[DFT-PBEsol] Ga₂AlSbAs₂ (I4̄m2): minimum optical phonon frequency ω_min at the Γ point (imaginary modes negative) = 55.15 1/cm
[DFT-PBE] SrPbCl4 (R-3m), +1.5% uniaxial strain along [11-20]: minimum optical phonon frequency ω_min at the Γ point (imaginary modes negative) = 34.06 1/cm, mean clamped-ion dielectric constant = 3.665, directionally averaged long-wavelength refractive index = 1.914
[MACE-MPA-0+D3(BJ) (machine-learned potential)] ZnSn₇O₈ (I4mm): minimum optical phonon frequency ω_min at the Γ point (imaginary modes negative) = 24.04 1/cm
[PET-OMat-S (machine-learned potential)] Ga3AlAs4 (P-4m2): minimum optical phonon frequency ω_min at the Γ point (imaginary modes negative) = 64.96 1/cm
[DFT-PBEsol] rutile SnO2 (P42/mnm), -3% uniaxial strain along [001]: minimum optical phonon frequency ω_min at the Γ point (imaginary modes negative) = 95.71 1/cm
[WC] CoSe (P6₃/mmc), at 3 GPa: minimum optical phonon frequency ω_min at the Γ point (imaginary modes negative) = 102.8 1/cm
[DFT-PBE] SbTe2, sheet: minimum optical phonon frequency ω_min at the Γ point (imaginary modes negative) = 88.38 1/cm
[MACE-MPA-0 (machine-learned potential)] CsCrS₂ (R3̄m): minimum optical phonon frequency ω_min at the Γ point (imaginary modes negative) = 71.11 1/cm
[DFT-PBE] CdZnS₂ (P4̄m2), -1.5% uniaxial strain along [100]: minimum optical phonon frequency ω_min at the Γ point (imaginary modes negative) = 61.67 1/cm
[DFT-PBEsol] YCl3, sheet, +1.5% biaxial strain in its plane: minimum optical phonon frequency ω_min at the Γ point (imaginary modes negative) = 48.44 1/cm
[DFT-PBE] AgO (P4₂/mmc), +1.6% biaxial strain in the (001) plane, other dimensions held: minimum optical phonon frequency ω_min at the Γ point (imaginary modes negative) = 113.0 1/cm
[DFT-r2SCAN] Pb₂HfTiO₆ (Amm2): minimum optical phonon frequency ω_min at the Γ point (imaginary modes negative) = -50.70 1/cm
[PET-OMat-S (machine-learned potential)] Ca₂TiNiO₆ (P4/mmm): minimum optical phonon frequency ω_min at the Γ point (imaginary modes negative) = -175.9 1/cm
[DFT-r2SCAN] CoNiAl₂ (P4/mmm), at 12 GPa: minimum optical phonon frequency ω_min at the Γ point (imaginary modes negative) = 213.4 1/cm
[PET-MAD-S 1.6 (machine-learned potential)] CuAlSSe (R3m), -2.25% biaxial strain in the (11-20) plane: minimum optical phonon frequency ω_min at the Γ point (imaginary modes negative) = 57.88 1/cm
[DFT-PBE] PbF2 (Fm-3m): minimum optical phonon frequency ω_min at the Γ point (imaginary modes negative) = 94.27 1/cm, mean clamped-ion dielectric constant = 3.291, directionally averaged long-wavelength refractive index = 1.814, optical birefringence (extraordinary minus ordinary) = 0.000 [experimental value: electronic permittivity 2.9 (fluorite, approximate value), refractive index 1.7415 (cubic, single crystal, at 1000 nm)]
[DFT-PBEsol] NbTeF2 (P4/mmm), +2.4% biaxial strain in the (001) plane: minimum optical phonon frequency ω_min at the Γ point (imaginary modes negative) = 69.35 1/cm
[DFT (LDA)] SnGeSi4 (P3m1): minimum optical phonon frequency ω_min at the Γ point (imaginary modes negative) = 62.31 1/cm
[DFT-PBE] CuPt-ordered InGaAs₂: minimum optical phonon frequency ω_min at the Γ point (imaginary modes negative) = 49.00 1/cm
[PET-OMat-S (machine-learned potential)] NaCaAsO₄ (Pnma), +4.5% biaxial strain in the (001) plane: minimum optical phonon frequency ω_min at the Γ point (imaginary modes negative) = 72.58 1/cm
[DFT-PBEsol] w-BN, +1.5% biaxial strain in the (10-10) plane: minimum optical phonon frequency ω_min at the Γ point (imaginary modes negative) = 464.6 1/cm, mean clamped-ion dielectric constant = 4.669, directionally averaged long-wavelength refractive index = 2.161 [experimental value: unstrained BN (cubic, F-43m): electronic permittivity 4.5 (300 K); unstrained BN (phase not stated): refractive index 2.0727 (at 1.22364e+06 nm, at 245 GHz)]
[PET-OMat-S (machine-learned potential)] tetragonal WO3 (P4/ncc), at 8 GPa: minimum optical phonon frequency ω_min at the Γ point (imaginary modes negative) = -74.81 1/cm
[MACE-MPA-0 (machine-learned potential)] LuGe2TaO6 (Fm-3m): minimum optical phonon frequency ω_min at the Γ point (imaginary modes negative) = -269.2 1/cm
[SevenNet-0 (machine-learned potential)] PtIn₂ (Fm3̄m), at 4 GPa: minimum optical phonon frequency ω_min at the Γ point (imaginary modes negative) = 116.3 1/cm